Simulation summary

compound & space group & system & method & remark & specific surface energy [J/m2] \\
\hline
OsGaAl & Fdd2, #43 & (110)-oriented surface & r²SCAN & - & 2.1 \\
CrTi2N3 & Immm, #71 & (130)-oriented surface & PBEsol & - & 1.5 \\
Hf2Ni9Sn & P4/mmm & (112) surface, no spin & PBEsol & - & 2.3 \\
Ti5CrIn2 & I4/mcm, #140 & (211)-oriented surface & r²SCAN & - & 1.6 \\
CaBe(CO3)2 & C2, #5 & (111)-oriented surface & r²SCAN & - & 0.5 \\
Ti5NbNi4 & P4/m & (111) surface, no spin & r²SCAN & - & 2.2 \\
Hf3PtC2 & P63/mmc & (0001) surface & r²SCAN & - & 1.8 \\
LiLu(NO3)4 & P1, #1 & (010)-oriented surface & r²SCAN & - & 0.1 \\
WMn2B4 & Immm & (114) surface & r²SCAN & - & 2.2 \\
InSn3Sb & C2/m, #12 & (001)-oriented surface & r²SCAN+rVV10 & - & 0.7 \\
SrCaFeNbO6 & Cc, #9 & (100)-oriented surface & r²SCAN & - & 1.3 \\
NaAl(SeO4)2 & C2/m, #12 & (001)-oriented surface & r²SCAN & - & 0.3 \\
CsK2CuGe4 & Pnma, #62 & (010)-oriented surface & r²SCAN & may be polar & 0.4 \\
Nb2V4InSn & Pmmn, #59 & (100)-oriented surface & r²SCAN & - & 1.8 \\
Co3Ni6Pd2H5 & P-3m1, #164 & (0001)-oriented surface & r²SCAN & - & 1.2 \\
K4AgTeS2 & C2, #5 & (010)-oriented surface & r²SCAN & - & 0.2 \\